Simulation summary

When the (001) face of Cs3HgBr5 (space group Pnma, No. 62) (terminated by Br over Cs, from the bulk band edges) is calculated with r²SCAN+rVV10, the E_vac − E_VBM is 6.18 eV.
As measured, AlN (P63mc) has an ionisation energy of 9.5 eV (air-exposed epitaxial film, unchanged after sputter and anneal, synchrotron ARUPS). We ran HSE on the (110) face of AlN (space group Fm-3m, No. 225) (terminated by AlN over AlN, from the bulk band edges) and found that its E_vac − E_VBM is 5.86 eV.
When the (001) face of orthorhombic-I HfO2 (space group Pbca, No. 61) (terminated by O over O and Hf, from the bulk band edges) is calculated with HSE, the E_vac − E_VBM is 9.13 eV.
We ran r²SCAN+rVV10 on the (110) surface of SnGeSe2 (space group Pmc21) (ending in Se over Se and SnGe, from the bulk band edges) and found that its E_vac − E_VBM is 5.23 eV.
When the (001) face of C4H6HgN8 (space group I4_1/a, No. 88) (terminated by half a plane of Hg over N, 2 N (out of N2H), CN, H (out of N2H), H, H, C, half a plane of Hg and N, from the bulk band edges) is calculated with r²SCAN+rVV10, the E_vac − E_VBM is 7.49 eV.
When the (11-20) face of Ag3BiS3 (space group R3c, No. 161) (terminated by Ag over AgS2, from the bulk band edges) is calculated with HSE, the E_vac − E_VBM is 5.40 eV.
When the (100) face of BiCuS2 (space group Pnma, No. 62) (terminated by S over S and Bi2Cu2, from the bulk band edges) is calculated with r²SCAN+rVV10, the E_vac − E_VBM is 4.18 eV.
We ran HSE on the (001) face of Cu2Ga2Te3Se (space group C2, No. 5) (terminated by Cu over Te, from the bulk band edges) and found that its E_vac − E_VBM is 5.17 eV.
We ran r²SCAN on the (010) surface of Cu2V2O7 (space group Fdd2) (ending in O over CuO, from the bulk band edges) and found that its E_vac − E_VBM is 6.99 eV.
We ran HSE on the (21-30) face of hexagonal NdPO4 (terminated by O (out of NdPO6) over O, NdP (out of Nd2P2O2), O, 3 O (out of NdPO6), O, O, Nd2P2O (out of Nd2P2O2) and O, from the bulk band edges) (remark: 4f levels left out) and found that its E_vac − E_VBM is 8.63 eV.
We ran HSE on the (01-18) surface of ZnAlPSe (space group R3m) (ending in ZnAlPSe over ZnAlPSe, from the bulk band edges) and found that its E_vac − E_VBM is 6.37 eV.
We ran r²SCAN on the (103) face of matlockite-type NdOCl (terminated by Cl over NdO, from the bulk band edges) (remark: 4f levels left out) and found that its E_vac − E_VBM is 6.59 eV.
We ran HSE on the (001) face of Y-211 (BaY2CuO5) (terminated by Cu over 2 O, from the bulk band edges) and found that its E_vac − E_VBM is 5.15 eV.
When the (10-11) face of Sr5V3O13 (space group P6_3/m, No. 176) (terminated by half a plane of O over half a plane of Sr, O, half a plane of O and SrVO, from the bulk band edges) is calculated with HSE, the E_vac − E_VBM is 7.02 eV.
When the (001) face of Na2MnP2O7 (space group P-1, No. 2) (terminated by NaO over P, from the bulk band edges) is calculated with r²SCAN+U, the E_vac − E_VBM is 4.41 eV.
When the (001) surface of Sr4Ti5Si4O22 (space group C2/m) (ending in 2 O over Sr2Si, from the bulk band edges) is calculated with r²SCAN, the E_vac − E_VBM is 6.22 eV.